ordered LaSn0.25Ge0.75 (Cm), under biaxial strain of -1% in the (010) plane by PET-OMat-S (machine-learned potential) → energy relative to the unstrained cell 2.202 meV/atom, mean in-plane stress, positive in tension -1.168 GPa
InAl2BNP3 (Cm) by HSE06 → volume 17 Å³ per atom